DFT results

B- and P-decorated Σ7(213̄0) boundary of Ru; DFT-PBE; grain boundary energy -0.285 J m-2; embrittlement energy 0.454 eV per solute; segregation energy for the most loosely bound solute -1.53 eV; dilation perpendicular to the boundary plane 0.741 angstrom
Cu Σ5(210) STGB with B–Nb co-segregation; DFT-PBE; grain boundary energy -0.928 J m-2; W_sep 2.98 J m-2; segregation energy for the most loosely bound solute -2.06 eV; dilation perpendicular to the boundary plane 0.951 angstrom
Ir Σ5(310) with O; our DFT code (PBE); grain boundary energy 0.515 J m-2; GB segregation energy -1.54 eV per solute; segregation energy for the most loosely bound solute -1.54 eV; dilation perpendicular to the boundary plane 0.709 angstrom
gold Σ = 11 (113) CSL boundary containing hafnium and oxygen; VASP (PBEsol); grain boundary energy -0.850 J m-2; W_sep 1.73 J m-2; dilation perpendicular to the boundary plane 0.930 angstrom
Ni Σ5(100) twist with Nb; DFT-PBE; grain boundary energy 0.775 J m-2; GB segregation energy -0.589 eV per solute; embrittlement energy -0.302 eV per solute; segregation energy for the most loosely bound solute -0.589 eV
Re (10-12) twin with two Si; our DFT code (PBE); grain boundary energy -0.344 J m-2; W_sep 5.45 J m-2; embrittlement energy 0.757 eV per solute
Al Σ5(210) with Mg and Ni; DFT-PBE; grain boundary energy -0.042 J m-2; GB segregation energy -0.659 eV per solute; segregation energy for the most loosely bound solute -0.409 eV; dilation perpendicular to the boundary plane 1.05 angstrom
Au Σ5(310) with Ca; VASP (PBEsol); grain boundary energy -0.244 J m-2; W_sep 2.38 J m-2; GB segregation energy -1.29 eV per solute; segregation energy for the most loosely bound solute -1.29 eV
(101̄1) twin boundary in Ru with co-segregated Hf and Ni; our DFT code (PBE); grain boundary energy -0.345 J m-2; W_sep 5.05 J m-2; embrittlement energy 0.354 eV per solute
Al Σ5(210) with H and Sc; our DFT code (PBE); grain boundary energy 0.001 J m-2; GB segregation energy -0.590 eV per solute; dilation perpendicular to the boundary plane 1.06 angstrom
Ti Σ7(213̄0) GB + 2B; VASP (PBEsol); grain boundary energy -0.422 J m-2; W_sep 3.96 J m-2; GB segregation energy -1.06 eV per solute
Mo Σ5(310) with B and N; VASP (PBEsol); grain boundary energy -1.42 J m-2; embrittlement energy -0.123 eV per solute; dilation perpendicular to the boundary plane 0.565 angstrom
Re- and Ru-decorated Σ7(213̄0) boundary of Ti; DFT-PBE; grain boundary energy -0.441 J m-2; W_sep 3.72 J m-2; GB segregation energy -1.21 eV per solute; segregation energy for the most loosely bound solute -1.40 eV
Pd Σ11(113) with Ge; our DFT code (PBE); grain boundary energy 0.188 J m-2; GB segregation energy -0.285 eV per solute; segregation energy for the most loosely bound solute -0.285 eV; dilation perpendicular to the boundary plane 0.523 angstrom
aluminum Σ = 11 (113) CSL boundary containing phosphorus and scandium; DFT-PBE; grain boundary energy -0.078 J m-2; W_sep 1.43 J m-2; segregation energy for the most loosely bound solute -0.425 eV; dilation perpendicular to the boundary plane 1.17 angstrom
Pd Σ11(113) with B; our DFT code (PBE); grain boundary energy 0.104 J m-2; embrittlement energy -0.196 eV per solute; segregation energy for the most loosely bound solute -0.488 eV; dilation perpendicular to the boundary plane 0.260 angstrom